| formula | space group | case | theory | remark | result |
|---|---|---|---|---|---|
| Mg6TiO8 | Fm-3m, No. 225 | ε = +2% along [001], all other strain components zero | CAM-B3LYP | without LO-TO splitting | highest phonon wavenumber at q = 0 (without LO–TO splitting) 695 cm⁻¹ |
| Nb2S2SeTe | - | nanosheet | PBEsol | doubtful | work function Φ 5.61 eV |
| FeCoPt | P63/mmc | at 1.5 GPa | mBEEF | - | net spin moment 1.71 Bohr magnetons per atom |
| CoNi5Ir | I4mm | - | LDA | doubtful: it includes the strain energy of another functional's geometry | formation energy 0.09 eV atom⁻¹ |
| Te2BiAsCl2 | Cm, No. 8 | - | DD-PBE0+SOC | doubtful: the k-points may have missed a band edge, or a crossing of bands | calculated E_gap 0.95 eV |
| MnGeO2 | Cmc21, No. 36 | - | MS0 | - | largest single-site spin moment (m_max) 4.401 Bohr magnetons |
| Y12AlSn3 | P4/mmm | - | BEEF-vdW | - | near-Fermi-level density of states (DOS, window half-width ≈ 0.4 eV) 1.280 states/eV per atom |
| V2IrCo | R-3m | - | r²SCAN | not the ground state; doubtful | C44 49.61 GPa; maximum phonon frequency at Γ (simulation cell) 267.4 cm⁻¹; Poisson's ratio νH in the Hill approximation 0.375; polycrystalline longitudinal sound velocity 5.226 km s⁻¹; transverse elastic wave velocity in the polycrystal 2.338 km s⁻¹; Debye temperature ΘD from the average sound velocity 332.3 K |